DFT results

SbGaPAs (space group Pmm2) | PBEsol | crystallographic density Dx 4.785 g/cm^3 | mean nearest-neighbor separation 2.469 Å | unit-cell parameter a 3.916 Å | b-axis length 4.084 Å | lattice parameter c 6.452 Å | mean distance d_avg of the 4 nearest atoms from the Sb site 2.736 Å
InAlAsSb (space group Pm) | PBEsol | crystallographic density Dx 4.950 g/cm^3 | mean nearest-neighbor separation 2.572 Å | unit-cell parameter a 7.470 Å | b-axis length 4.309 Å | lattice parameter c 7.480 Å | β (conventional cell) 109.4 deg
B2Al3As4Sb (space group Cm) | PBEsol | crystallographic density Dx 4.313 g/cm^3 | mean nearest-neighbor separation 2.272 Å | unit-cell parameter a 6.602 Å | b-axis length 3.816 Å | lattice parameter c 16.16 Å | β (conventional cell) 97.74 deg
Sc2Ge2Te5 (space group P3m1) | rev-vdW-DF2 | crystallographic density Dx 5.604 g/cm^3 | mean nearest-neighbor separation 2.875 Å